* aluminium nitride, substitutional phosphorus impurity at the nitrogen site, neutral: r2SCAN P off-site displacement Δr 0.03 Å
* sapphire (aluminum(III) oxide), substitutional phosphorus impurity at the oxygen site, charge -1: r2SCAN P off-site displacement Δr 0.13 Å
* beta-trisilicon tetranitride (P6_3/m, No. 176), substitutional phosphorus impurity at the silicon site, charge +1: r2SCAN P off-site displacement Δr 0.02 Å
* zinc monoxide, substitutional phosphorus impurity at the oxygen site, charge -1: r2SCAN P off-site displacement Δr 0.02 Å
* gallium monoarsenide, substitutional phosphorus impurity at the gallium site, neutral: r2SCAN P off-site displacement Δr 0.00 Å